DFT results

Within r²SCAN, a neutral gallium-on-aluminum antisite (site 3 of 3) in Ga5Al3As8 (space group P3m1) (48-atom cell, from the pure elements) (remark: doubtful: it includes the strain energy of another functional's geometry) is found to have an E_f of 0.4 eV.

Within r²SCAN, yttrium orthoniobate (YNbO4) (space group P2/c) (remark: doubtful: it includes the strain energy of another functional's geometry) is found to have a ΔEf of -3.5 eV atom⁻¹.